Simulation summary

r²SCAN predicts that InAu2SbBi2 in Cm, no. 8 (remark: doubtful: it relaxed to a cell whose proportions differ from the given one's by over 8%) has a bulk elastic modulus of 68 GPa. TASK predicts that WCrB in Immm has an electronic density of states near the Fermi level (within about 0.2 eV) of 0.452 states/eV per atom. HSE06 gives Ti incorporated on the Hf sublattice (Ti_Hf) in YHfGe in P4/nmm, no. 129 (1/8 substitution) an electronic density of states near the Fermi level (within about 0.4 eV) of 0.575 states/eV per atom. PBEsol predicts that a neutral I vacancy (next to 1 Ge and 2 Sr) in a sheet of SrGe2I6 (27-atom cell) (remark: doubtful) has an ionization energy of 4.65 eV. SOGGA gives W incorporated on the Ti sublattice (W_Ti) (site 2 of 2) in TiTaC2 in P2/m, no. 10 (1/6 substitution) (remark: doubtful: it includes the strain energy of another functional's geometry) a substitution energy of 1.97 eV. PBEsol+DMFT predicts that Mn2CoSi in Pmmm has a maximum long-time d-shell magnetic moment in the paramagnetic phase of 2.806 μB and a maximum equal-time d-shell moment of 3.133 μB. r²SCAN+SOC predicts that LaPdAgSn2(100) surface in P4/nmm, no. 129 (film thickness 6.8 Å) has an electron work function of 3.88 eV. r²SCAN predicts that neutral antisite Bi on the Ga sublattice (Bi_Ga) in Sc10Ga3Bi3 in P-62m, no. 189 (32-atom supercell, referenced to the pure elements) has an energy of formation of -0.25 eV. PBEsol+DMFT predicts that Al2VO5 in Cmcm, no. 63 has a maximum long-time d-shell magnetic moment in the paramagnetic phase of 0.988 μB and a maximum equal-time d-shell moment of 1.541 μB. WC gives Mg4HfAg5(101) surface in P4/mmm, no. 123 (film thickness 9.4 Å) an electronic density of states near the Fermi level (within about 0.2 eV) of 0.483 states/eV per atom. HSE06 gives Be3ZnO4(100) surface in I-42m, no. 121 (film thickness 6.0 Å) a specific surface energy of 3.11 J m-2. r²SCAN gives Mg3La3AuIn2 in P31m, no. 157 a lattice parameter a of 7.773 Å and a c of 4.757 Å. r²SCAN predicts that a neutral Si vacancy (site 2 of 5) in Ge7Si5 in Pm (24-atom cell) has a mean outward NN displacement Δr around the defect of -0.025 Å and a maximum change in position of a host atom of 0.392 Å. r²SCAN0 predicts that Pb incorporated on the In sublattice (Pb_In) (next to 1 In and 3 S) in In3GaSeS3 in Pm, no. 6 (1/12 substitution) has a calculated energy gap between occupied and unoccupied states of 1.343 eV, a net magnetic moment of the simulation cell (spin only) of 1 μB and a maximum spin magnetic moment on a single atom of 0.198 μB. r²SCAN predicts that Ir7Rh2(11-20) surface in P-31m, no. 162 (film thickness 4.7 Å) has a specific surface energy of 2.96 J m-2. HSE06 gives Sc2Cu2In(100) surface in P4/mbm, no. 127 (film thickness 14.3 Å) an electronic density of states near the Fermi level (within about 0.2 eV) of 0.653 states/eV per atom. EV93 gives the (101) surface of AgCuGa4 in P4/mmm (10.2 Å film) an electronic density of states near the Fermi level (within about 0.2 eV) of 0.354 states/eV per atom. r²SCAN+SOC gives Sb incorporated on the Sn sublattice (Sb_Sn) in ScZr3Sn2 in P-4m2, no. 115 (1/8 substitution) a substitution energy of -0.63 eV. HSE06 gives P incorporated on the As sublattice (P_As) in Sr2As in I4/mmm, no. 139 (1/10 substitution) (remark: doubtful: it includes the strain energy of another functional's geometry) a substitution energy of 0.38 eV. SevenNet-0 (machine-learned potential) predicts that Ag incorporated on the Ti sublattice (Ag_Ti) in TiNbCo4Al2 in P-4m2, no. 115 (1/4 substitution) has a substitution energy of 1.66 eV. HISS gives TiCoNi2Al2(010) surface in Cmmm, no. 65 (film thickness 6.2 Å) a calculated band gap Eg of 0.00 eV. r²SCAN+rVV10 gives TaMoS2Te2 in Pm, no. 6 a mean interlayer d-spacing of 6.768 Å. PET-OMat-S (machine-learned potential) gives a neutral vacant C site (Va_C) (next to 6 V) in TiVInC in P-3m1, no. 164 (32-atom supercell, referenced to the pure elements) an energy of formation of 2.88 eV. r²SCAN+D3(BJ) predicts that BeZnS2(110) surface in I-42d, no. 122 (film thickness 7.2 Å) has an E_vac − E_CBM of 2.86 eV.